Task: estimate the r²SCAN+rVV10//rev-vdW-DF2 result for Rh(CH$_{2}$CHCH$_{2}$)$_{3}$* → Rh(CH$_{2}$CHCH$_{2}$)$_{2}$(CH$_{2}$CHCH)* + H* on Rh(111) already carrying 1.9 × 10¹⁴ CH$_{2}$CHCH$_{2}$/cm² (1.57 nm² cell) (remark: the same calculation in rev-vdW-DF2 missed its lab check on clean surfaces' barriers; the barrier may be far too high, as the path may not begin at the reactant's lowest pose; any barrier to entering the layer is left out; the slab's lower magnetic state isn't used).
Answer: energy of the activated complex relative to the reactant in the gas phase -0.85 eV

Q: What does rev-vdW-DF2 give for the reaction TiCpCl3* → TiCl3* + (Cp)* on Al-terminated γ-TiAl(110) precovered with 7.3 CH3 per nm² (1.37 nm² cell) (remark: this method missed its lab check on clean surfaces' barriers; the saddle has no imaginary mode on a rigid slab; the surface itself rearranges; the program warned about an electronic state; counts from the reactant's rearranged layer; a lower path may have been missed; DFT didn't follow the whole path)?
A: The energy of the activated complex relative to the reactant in the gas phase is 0.76 eV.

Task: estimate the r²SCAN+rVV10//rev-vdW-DF2 result for the reaction Ru(PhEt)(chd)* → Ru(PhEt)* + chd* on Ru(0001) precovered with 7.5 O per nm² (1.59 nm² cell, PhEt: ethylbenzene, chd: 1,3-cyclohexadiene) (remark: the same calculation in rev-vdW-DF2 missed its lab check on clean surfaces' barriers; the path may rise further; any barrier to entering the layer is left out; only an estimate, as no saddle converged).
Answer: energy of the activated complex relative to the reactant in the gas phase -0.56 eV

Q: What does RPBE//rev-vdW-DF2 give for the reaction Co(iPr-dad)2* → Co(CH3CH(CH3)NCHCNCH(CH3)CH3)(iPr-dad)* + H* on Co/Si-terminated CoSi(100) precovered with 14.1 Si per nm² (1.56 nm² cell, iPr-dad: 1,4-diisopropyl-1,4-diazabutadiene) (remark: the surface itself rearranges)?
A: The energy of the activated complex relative to the reactant in the gas phase is 1.23 eV and the ΔE$_{a}$,app (covered − clean), with gas-phase reference states is 0.17 eV.

Task: estimate the r²SCAN+rVV10//rev-vdW-DF2 result for iodine transfer to the surface (SiI$_{2}$* → SiI* + I*) on Si-terminated NbSi$_{2}$(10$\bar{1}$2) with an initial Si adatom density of 15.6 nm⁻² (1.53 nm² cell) (remark: the same calculation in rev-vdW-DF2 missed its lab check on clean surfaces' barriers; the layer has a lower arrangement that the search missed; the surface itself rearranges; the layer is metastable).
Answer: energy of the activated complex relative to the reactant in the gas phase -2.78 eV

Q: What does r²SCAN+rVV10//rev-vdW-DF2 give for the reaction Ru(dmbd)(CO)3* → Ru(CO)3* + dmbd* on Al-terminated RuAl(100) precovered with 1.9 CH3CH(CH2)CH3 per nm² (1.61 nm² cell, dmbd: 2,3-dimethylbutadiene) (remark: the same calculation in rev-vdW-DF2 missed its lab check on clean surfaces' barriers; any barrier to entering the layer is left out; DFT didn't follow the whole path)?
A: The energy of the activated complex relative to the reactant in the gas phase is -1.00 eV.

Task: estimate the optB88-vdW//rev-vdW-DF2 result for the surface step SiI$_{3}$OC(CH$_{3}$)(CHC(CH$_{3}$)(O))* → acac* + SiI$_{3}$* on the Co/Si-terminated CoSi$_{2}$(110) surface (acac: acetylacetonate) (remark: the same calculation in rev-vdW-DF2 missed its lab check; a lower path, on which other bonds change too, may exist).
Answer: energy of the activated complex relative to the reactant in the gas phase -1.68 eV

Task: estimate the r²SCAN+rVV10//rev-vdW-DF2 result for IrF$_{6}$* → IrF$_{5}$* + F* on Ir(211) already carrying 7.3 × 10¹⁴ O adatoms/cm² (1.09 nm² cell) (remark: the same calculation in rev-vdW-DF2 missed its lab check on clean surfaces' barriers; the layer rearranges into a higher form than its reference, and a lower one may exist; any barrier to entering the layer is left out).
Answer: energy of the activated complex relative to the reactant in the gas phase -1.37 eV